First-principles data

compound, space group, case, method, E_vac − E_VBM [eV]
CdZnSeTe, No. 160, "(11-20) slab, t_film = 8.6 Å", PBEsol, 5.47
perovskite BaZrS3, No. 62, "(001) slab, t_film = 13.9 Å", HSE06@PBE, 6.36
Na4H3F, No. 123, "(110) slab, t_film = 9.5 Å", HSE06@PBE, 5.04
Ga3AlP2As2, Cm, "(010) surface, 5.9 Å film", PBE, 5.32